Computed values

hexagonal silica (P6222), [0001] axis strained uniaxially by +1% | TPSS | conduction-band effective mass 0.54 m₀; vs experiment: SiO2 (amorphous): electron mass = 0.5 m_e (film, tunnelling effective mass, thermally grown thin oxide, Fowler-Nordheim tunnelling)
kyanite (Al2SiO5), [001] axis strained uniaxially by +1.5% | DFT-PBEsol | conduction-band effective mass 0.40 m₀
15R-zinc sulphide (R3m), +4.5% [11-20]/[1-100] shear strain | DFT-PBE | conduction-band effective mass 0.17 m₀; vs experiment: unstrained ZnS (hexagonal (C6v)): electron mass = 0.28 m_e (single crystal)
rhombohedral NaAuC2N2 (R-3) | DFT-r2SCAN | conduction-band effective mass 0.27 m₀
trigonal Cd3Be3SSe5 (P3m1), (0001) plane strained biaxially by -1.5% | PBEsol+D3 | conduction-band effective mass 0.14 m₀
monoclinic indium aluminum oxide (InAlO3) (Cm) | DFT (LDA) | conduction-band effective mass 0.26 m₀
monoclinic Ga2Al2P3As (Pm), +3.6% (100) biaxial strain, out-of-plane dimension fixed | rSCAN | conduction-band effective mass 0.12 m₀
Ba2ZrTiO6 (Fm-3m), +1% biaxial strain in the (001) plane | SCAN | conduction-band effective mass 0.67 m₀
GaAl5P6 (Cm), +3% biaxial strain in the (100) plane, other dimensions held | DFT-PBEsol | conduction-band effective mass 0.35 m₀
rhombohedral indium chromium oxide (In6CrO12) (R-3) | DFT-PBEsol (remark: doubtful) | conduction-band effective mass 1.82 m₀
tetragonal calcium zirconium titanium oxide (Ca2ZrTiO6) (P4/mmm) | DFT-PBEsol (remark: doubtful) | conduction-band effective mass 0.65 m₀
monoclinic scandium indium nitride (Sc5In2N7) (C2/m), (001) plane strained biaxially by -1.5% | DFT-PBEsol | conduction-band effective mass 0.37 m₀
Cd4TeS3 (P-43m) | DFT-PBE | conduction-band effective mass 0.10 m₀
orthorhombic SnGeO4 (Pnc2), (001) plane strained biaxially by -1.5% | DFT-r2SCAN | conduction-band effective mass 0.22 m₀
vacancy-ordered double perovskite cesium tin(IV) chloride | DFT-PBEsol | conduction-band effective mass 0.55 m₀
orthorhombic GeSi2O6 (C222), at 9 GPa | DFT-r2SCAN | conduction-band effective mass 0.55 m₀
SnSi3O8 (Fmm2), at 4 GPa | WC | conduction-band effective mass 6.75 m₀
SnSi2O6 (C222), on the lattice of GeSi2O6 | DFT-PBE | conduction-band effective mass 0.69 m₀
cubic silver lithium scandium chloride (Ag2LiScCl6) (Fm-3m), at 1.5 GPa | TASK | conduction-band effective mass 0.46 m₀
orthorhombic Cu3TaAs2I2 (Cmm2) | LDA+U (remark: doubtful) | conduction-band effective mass 0.92 m₀
tetragonal hafnium titanium oxide (Hf3TiO8) (P-4m2) | r2SCAN+rVV10 | conduction-band effective mass 1.40 m₀
m-hafnia | GLLB-SC | conduction-band effective mass 1.41 m₀
monoclinic scandium yttrium aluminum nitride (ScYAl2N4) (Pm) | DFT-PBE | conduction-band effective mass 0.28 m₀
rhombohedral ZrSiC2 (R3m) | DFT (LDA) | conduction-band effective mass 0.49 m₀